Calculated properties

the reaction H2O2* → 2 OH* on Ir(111) precovered with 1.9 hfac per nm², 1.61 nm² cell, hfac: hexafluoroacetylacetonate; r2SCAN+rVV10//rev-vdW-DF2 (remark: the same calculation in rev-vdW-DF2 missed its lab check on clean surfaces' barriers; the saddle has no imaginary mode on a rigid slab; the saddle is mainly another motion than the bond's breaking; the clean surface's cell may differ in width; the top lies below the separated reactants or products); energy of the transition state less that on the clean surface, both relative to the gas -0.49 eV
CH3CH2CH2C/CoSi2(110) with mixed Co/Si termination; rev-vdW-DF2 (remark: this method missed its lab check); formation energy (against CH4(g) and H2(g)) 2.73 eV
MIM capacitor with TiN(001) electrodes, amorphous HfO2 and amorphous SiO2 dielectrics and 1.7 added O per nm², Ti atom (bonded to 5 N at 2.05 to 2.13 Å; 2.2 Å from the defect's centre; 4.2 Å into the electrode from the electrode's outer plane against the amorphous HfO2) at an N vacancy (4.2 Å into the electrode from the electrode's outer plane against the amorphous HfO2) in a stack; PBEsol ΔSCF on r2SCAN geometries (remark: atoms' shifts narrowly missed their lab check; one small model of the interface; the stack has a lower, rebuilt form); core-level Ti 2p3/2 binding energy (from the Fermi level, calibrated to one measured line) 455.32 eV; core-level Ti 2p binding-energy shift (relative to the mean line inside the electrode without the defect) -0.26 eV; initial-state part of the Ti 2p shift (relative to the mean line inside the electrode without the defect) -0.30 eV; final-state (screening) part of the Ti 2p shift (relative to the mean line inside the electrode without the defect) 0.04 eV
hexagonal Ti2AlC (space group #194), Ni diffusion by exchange with a vacancy, substitutional on the Al site, paired with V_Al; r2SCAN (remark: this method missed its lab check; a lower path may be missing); activation energy of diffusion at a fixed vacancy concentration 0.73 eV
Mo(110), with half a layer of O in threefold hollows (2×1), N atom (in C8H24N4Ta; bonded to 2 C and Ta, and to Mo of the surface) of reacted Ta(NMe2)5 (split into C8H24N4Ta (on Mo and O) and C2H6N (on Mo)), coverage 0.89 per nm²; PBEsol ΔSCF on r2SCAN+rVV10 geometries (remark: not checked against measurements; other products may be lower); core-level N 1s binding-energy shift (relative to N bonded to 2 C and Ta in gaseous Ta(NMe2)5, a mean over 5 such atoms, after adding the adsorbate-free surface's work function) 0.95 eV
gas-phase oxidative addition of HCl to Mo(CH2CHCHCH2)2 to form MoH(CH2CHCHCH2)2Cl; r2SCAN-D4//ωB97X-D3(BJ) (remark: the same calculation in ωB97M-V missed its lab check on transition metals' reaction enthalpies; a species has a lower, rearranged form); reaction enthalpy at 298 K -174.6 kJ/mol
BPSG (Si28B6P4O75 model, Si:B:P = 14:3:2), reaction B-O + HBr → B-Br + H-O of one molecule with one B-O bond, at one 1.35 Å bond selected for low product energy, attacked B coordinated by 3 O, leaving O by 1 B and 1 Si, B–O–Si angle 134°; rev-vdW-DF2 on r2SCAN+rVV10 geometries (remark: the same calculation in r2SCAN+rVV10 missed its lab check on reaction energies; the glass is a bond-switching model; the attacked bond doesn't fully break); reaction energy (from the free gas and the empty glass, negative if favourable) -0.21 eV
(110) surface of ZnF2 with one extra ZnF2 unit, added Zn atom (originally bonded to 5 F) carrying 1 PMe3, A = 1.65 nm² per surface cell; r2SCAN+rVV10 (remark: a state may be metastable); Bader charge of the Zn atom 1.27 e; total Bader charge of the ligands 0.37 e; outward displacement of the Zn atom 0.38 Å; length of the Zn atom's shortest bond to the surface 1.90 Å; number of the Zn atom's remaining bonds to the surface 3
transition state for the gas-phase protolysis reaction SiF3CH3 + HF → SiF4 + CH4, on the S = 0 spin surface; ωB97X-D3(BJ); Si-C distance (breaking bond) 2.05 Å; Si-C Mayer bond order (breaking bond) 0.75; H-F distance (breaking bond) 1.21 Å; H-F Mayer bond order (breaking bond) 0.36; Si-F distance (forming bond) 1.85 Å; Si-F Mayer bond order (forming bond) 0.65
amorphous ternary oxide containing indium and zinc in a mole ratio of 5 to 1, O atom (bonded to 3 In and 1 Zn; 2.87 Å from the defect) at an O vacancy holding one H (charge -1; as H on metal; the missing O was bonded to 3 In; nearest metals In at 1.8 Å, In at 2.1 Å, In at 2.4 Å, In at 3.4 Å and In at 3.6 Å); r2SCAN (remark: not checked against measurements; a learned potential made the glass; it may ionize in a larger cell; metals trap two of the electrons, and in HSE06 such forms are almost never as stable as charge +1; without the cell's charged background, about 0.2 eV higher per unit of positive charge; with the core hole its sign may differ); initial-state O 1s binding-energy shift (relative to its element's mean in the defect-free film) 0.09 eV; initial-state O 1s binding-energy shift (relative to the same atom without the defect) 0.25 eV
α-alumina, Pd-on-Al substitution, charge 0, spin 1/2, about C1 symmetry, nucleus: Al with 6 O at 1.85 to 1.98 Å, 2.81 Å from the atom with the most spin; r2SCAN on HSE06 geometries (remark: the isotropic part lacks core polarization); isotropic ²⁷Al hyperfine coupling a -5.36 MHz; axial ²⁷Al hyperfine coupling b (A∥ = a + 2b) 0.62 MHz
interstitial hydrogen near the interface between HfO2 and Si(001), 0.5 Å into the Si from interface 2, the lower (001) face of Si against HfO2, bonded to 1 O at charge +1, bonded to 2 Hf at charge -1; HSE06 (remark: one site in one model; its depth differs with its charge; this method missed its lab check; includes rebonding); mass-weighted displacement ΔQ between the charge states (+1/-1) 24.8 amu^½ Å
low-cristobalite SiO2(101) (single-silanol coverage: 4.9 nm⁻²), band of the antisymmetric C-H stretch of CH3 bonded to N (the lower in wavenumber of 2 such; 3 modes per cell) at the reacting site after the step Zn-O-H* + Hf(NMe2)4 → Zn-O-Hf(NMe2)3* + HNMe2 (earlier: ZnMe2 binds at O-H and loses Me as CH4, then H2O replaces the grafted group's Me with OH, releasing CH4), A_cell = 1.6 nm²; r2SCAN+rVV10 (remark: such values missed their lab check in r2SCAN+rVV10; the product may have lower forms); harmonic wavenumber (intensity-weighted mean) 2978 cm-1; anharmonic wavenumber (Morse estimate) 2847 cm-1; harmonic wavenumber with D in place of H 2206 cm-1
rutile tin dioxide (space group #136), Nb-Zn pair (Nb_Sn–Zn_Sn), charge +1, spin 1, about C1 symmetry, nucleus: Sn with 6 O at 2.01 to 2.17 Å, 2.17 Å from the atom with the most spin, mean of 2 alike; HSE06; net spin on the atom (in its Voronoi cell) -0.006 electrons; net s spin on the atom (in its PAW sphere) -0.004 electrons; net p spin on the atom (in its PAW sphere) -0.007 electrons; net d spin on the atom (in its PAW sphere) -0.002 electrons; net f spin on the atom (in its PAW sphere) 0.001 electrons
cubic CdS (cadmium sulfide) (space group #216), tensile loading in the [111] direction, uniaxial stress state; r2SCAN; distance between the Cd-S neighbours that the load stretches most (at 20% tensile strain) 3.082 Å
gas-phase ligand exchange Ir(hfac)(CO)2 + SiH2Cl2 → IrCl(CO)2 + SiH2ClOC(CF3)(CHC(CF3)(O)), hfac: hexafluoroacetylacetonate; ωB97X-D3(BJ); Ir-Cl distance (new bond in the first product) 2.23 Å; Ir-Cl Mayer bond order (new bond in the first product) 0.98; Hirshfeld charge on the Ir in the first product 0.11 e; Si-O distance (new bond in the second product) 1.68 Å; Si-O Mayer bond order (new bond in the second product) 1.07; Hirshfeld charge on the Si in the second product 0.40 e